DFT results

Within DD-PBE0 on HSE06 geometries, a nearest-neighbor O_i–Nb_Zr pair in monoclinic zirconia (P21/c, no. 14) (charge state 0, total spin 1/2, approximate point group C1) (remark: this charge is never the stable one) is found to have a net spin magnetization summed over all Nb sites of 0.00 electrons, a net spin magnetization summed over all O sites of 1.04 electrons and a net spin magnetization summed over all Zr sites of -0.04 electrons.